Calculated properties

| crystal | space group | functional | remark | ΔE_mix vs. R3 CdZnSn₂O₆ and R3 CdMgSn₂O₆ [meV/atom] |
|---|---|---|---|---|
| Cd₂MgZnSn₄O₁₂ | No. 146 | MACE-MPA-0 (machine-learned potential) | doubtful: the cell and its end members may not have kept one structure | 0.712 |